{"formula": "TlCaInCl6", "sg": "P-31c", "xc": "r2SCAN+rVV10", "computed least direct gap [eV]": 3.59, "computed band gap with spin-orbit coupling [eV]": 3.55}
{"formula": "Ti3TeS8", "sg": "R-3m", "xc": "r2SCAN+rVV10", "computed least direct gap [eV]": 0.74, "computed band gap with spin-orbit coupling [eV]": 0.60}